DFT results

Crystal  Symmetry  System  Theory  Remark  Change in the fault energy per 1% of sites (estimated for a dilute random solution) [mJ/m²]
Ti  #194  calcium on a titanium site at an I2-type (0001) stacking fault  DFT-r2SCAN  this method missed its lab check; this method probably overstates the magnetism  -8.8